Calculations on MnRuO4 [I4_1/a] (element: Ru) with PBEsol+U+V (U and V by linear response) yield a largest magnetic moment on any atom calculated with PBEsol+U+V of 2.80 Bohr magnetons. Calculations on KNiO2 [Ima2] (element: Ni) with PBEsol+U+V (U and V by linear response) yield a largest magnetic moment on any atom calculated with PBEsol+U+V of 1.78 Bohr magnetons.